First-principles data

Q: What does HSE06 give for a Zn_Ga center in ScGaAl2N4 (Pm, No. 6) (1-in-4 replacement)?
A: The calculated max. energy gap near EF is 3.502 eV, the calculated energy separation between the highest filled and lowest empty states is 0.586 eV, the net spin magnetic moment per cell is 1 μ_B and the highest spin moment of any atom is 0.220 μ_B.

Task: estimate the PBEsol result for a Sb_Bi center in Ba4Bi3 (I-43d, No. 220) (1-in-12 replacement).
Answer: substitution energy -0.20 eV

Q: What does HSE06@PBE give for a sheet of SnGeS2 (Pmc21) (3 layers)?
A: The calculated smallest direct gap is 1.682 eV.

Task: estimate the PBE result for TaNbN2 (P-6m2, No. 187).
Answer: unit-cell parameter a 2.955 Å and unit-cell edge length c 5.782 Å

Task: estimate the EAM (force field) result for FeCoPtNi (Pmmm, No. 47).
Answer: G_VRH 51.72 GPa and Young's modulus (Voigt–Reuss–Hill average) 142.0 GPa

Q: What does GLLB-SC give for a two-dimensional crystal of Hg2Sb2Se5S?
A: The directionally averaged hole effective mass (harmonic mean) is 0.321 m_e.

Task: estimate the LDA result for a sheet of α-ZrNI (Pmmn) (2 layers).
Answer: conduction band minimum below the vacuum level 4.84 eV

Q: What does PBEsol give for a neutral Cd-on-Mg antisite in MgCdZnO3 (P-3m1) (48-atom cell, from the pure elements) (remark: doubtful: it includes the strain energy of another functional's geometry)?
A: The ΔEf is 3.62 eV.

Q: What does PBEsol give for a β-Ge3N4(0001) slab (P63/m, No. 176) (slab thickness = 6.2 Å)?
A: The conduction band minimum below the vacuum level is 5.13 eV.

Task: estimate the PBEsol result for a sheet of BiSbSeTe2 (remark: doubtful).
Answer: conduction band minimum below the vacuum level 4.23 eV

Q: What does PBEsol give for a neutral Ni_Co center in Co3NiFe8 (Pm-3m, No. 221) (24-atom cell, chemical potentials of the pure elements)?
A: The ΔEf is 0.01 eV.

Q: What does PBE give for ZrSiGe2O8 (P2/m, No. 10)?
A: The atomic volume is 10.2 Å³/atom.